polar orthorhombic hafnia (space group Pca21), lanthanum at the hafnium position (La_Hf), charge +1, spin 1, about C1 symmetry, nucleus: Hf with 7 O at 2.02 to 2.30 Å, 5.13 Å from the atom with the most spin, mean of 2 alike by PBEsol on HSE06 geometries (remark: a lower, rearranged state exists; the defect's images may have set the spin's place; the electron may be partly the host's own; the isotropic part lacks core polarization) -> isotropic hyperfine coupling constant of ¹⁷⁷Hf -8.28 MHz, dipolar ¹⁷⁷Hf hyperfine coupling constant T (A∥ = a_iso + 2T) -0.41 MHz